PtAg3 (space group Pm-3m), +2% uniaxial strain along [001] | rSCAN | density of states within about 0.2 eV of the Fermi level 0.289 states/eV per atom | mean Fermi velocity 9.874 10⁵ m/s | energy relative to the unstrained cell 1.507 meV/atom | uniaxial stress, positive in tension 1.519 GPa